Simulation summary

DFT (r2SCAN) run on Rb2HfF6 in P-3m1 finished: Pugh's ratio B/G = 1.89, longitudinal sound velocity vL = 3.10 km/s, S-wave velocity VS = 1.73 km/s, average elastic wave velocity vm = 1.92 km/s, Debye temperature TD = 222 K, κL,min = 0.55 W/mK
r2SCAN+rVV10 run on C13H13OP in Pc finished: stiffness coefficient c46 = 0.4 GPa
DFT (r2SCAN) run on MgPt4Al3 in Pmma finished: electric field gradient (EFG) Vzz at magnesium nuclei = -0.41 ×10²¹ V/m², η of the EFG at Mg = 0.25, magnitude of the Mg quadrupole coupling constant = 1.97 MHz, max. NQR freq. (Mg) = 0.584 MHz
r2SCAN+U run on MgNiVO(PO4)2 in Pnma finished: occupation n_2p per O atom = 5.1, occupied O 2p band center relative to the valence band maximum = -4.08 eV
hybrid DFT (HSE06) run on BaMo2(PO4)3 in R-3c finished: computed energy gap for one spin direction = 5.45 eV
DFT (r2SCAN) run on Y3HfIr4 in P4/mmm finished: CIE 1976 lightness = 75, a* (CIELAB colour) = 7, yellowness (b*) = 15, chroma C* = 16
r2SCAN shifted to the HSE06 gap run on TlMgVO4 in F-43m finished: photon energy hν at the 10 per micron onset of direct absorption = 5.02 eV, α_dir(589 nm) = 0.00 per μm, ideal solar cell efficiency for a 0.5 μm thick absorber with direct absorption only = 0.0 %
r2SCAN+U run on Fe10O11F9 in Pm finished: computed Eg (direct) = 1.07 eV
DFT (r2SCAN) run on SrMg2PtGa in I4mm finished: ratio of absorption cross-section to particle volume for a small sphere suspended in water at wavelengths of 400 to 700 nm = 28 μm²/μm³, ratio of absorption cross-section to particle volume for a small sphere suspended in water at wavelengths of 700 to 1350 nm = 5.4 μm²/μm³
DFT (r2SCAN) run on Mo2Rh3Zn in P4/mmm finished: average Bader volume per Mo atom = 13.3 Å³, average Bader volume per Rh atom = 15.7 Å³, average Bader volume per Zn atom = 10.9 Å³
DFT (r2SCAN) run on K2Ga3 in I4/mmm finished: valence-band hole effective mass within the ab plane = 0.95 m_0, mh* (∥ c) = 1.1 m_0
DFT (r2SCAN) run on Sc6Au5Ga in Cmmm (remark: metallic, and in good metals electrons carry most of the heat) finished: Pugh's ratio B/G = 2.89, longitudinal sound velocity vL = 4.11 km/s, S-wave velocity VS = 2.00 km/s, average elastic wave velocity vm = 2.25 km/s, Debye temperature TD = 249 K, κL,min = 0.63 W/mK
DFT (r2SCAN) run on LiRuAs in P4/nmm finished: electronic density of states at the Fermi level N(EF) = 0.31 per eV per atom
r2SCAN+rVV10 run on KAtCl4 in I4/mcm finished: computed Eg (direct) = 2.55 eV, computed band gap in the presence of spin-orbit coupling = 2.59 eV, computed smallest direct gap including spin–orbit coupling (SOC) = 2.61 eV
r2SCAN+rVV10 run on ordered Ba2.5Sr0.5Sb2 in C2/m finished: average Ba Bader charge = 1.24 e, average Sr Bader charge = 1.40 e, average Sb Bader charge = -1.90 e
hybrid DFT (HSE06) run on Y2Si2O7 in P21/m finished: computed band gap Eg = 6.39 eV
r2SCAN+rVV10 shifted to the HSE06 gap run on C12H23NO6 in P1 finished: index of refraction at 589 nm for light polarized 41° from the c-axis = 1.52, index of refraction at 589 nm for light polarized 54° from the c-axis = 1.57, refractive index at 589 nm for light polarized at 45° to b = 1.60
DFT (r2SCAN) run on MgCoNiSn in F-43m finished: distance between the nearest cobalt and tin atoms = 2.66 Å, distance between the nearest magnesium and nickel atoms = 2.66 Å
DFT (r2SCAN) run on Zr4NbAu3 in P4/mmm finished: distance between the nearest zirconium and niobium atoms = 2.93 Å, distance between the nearest zirconium and gold atoms = 2.94 Å
hybrid DFT (HSE06) run on CaAg2Au4 in I4/mmm finished: computed band gap Eg = 0.00 eV
r2SCAN+U+rVV10 run on MnWO4 in C2/c finished: electron m* at 14° relative to the a axis = 1.1 m_0, electron effective mass along b = 1.9 m_0, effective mass of electrons at an angle of 14° to the normal of the ab plane = 2.3 m_0
DFT (r2SCAN) run on CaAg2In3 in Immm finished: interband contribution to ε2 at 0.5 eV = 80, interband contribution to ε2 at 0.75 eV = 52, interband contribution to ε2 at 1 eV = 46, interband contribution to ε2 at 1.25 eV = 53, interband contribution to ε2 at 1.5 eV = 37, interband contribution to ε2 at 2 eV = 18
DFT (r2SCAN) run on PaPuO6 in I4/m finished: occupation n_5f per Pu atom = 4.7, occupied Pu 5f band center relative to the valence band maximum = -2.04 eV, occupation n_2p per O atom = 4.4, occupied O 2p band center relative to the valence band maximum = -2.38 eV
r2SCAN+U run on BaMn4O8 in I4/m (remark: metallic, and in good metals electrons carry most of the heat) finished: Pugh's ratio B/G = 2.82, longitudinal sound velocity vL = 6.63 km/s, S-wave velocity VS = 3.25 km/s, average elastic wave velocity vm = 3.65 km/s, Debye temperature TD = 488 K, κL,min = 1.5 W/mK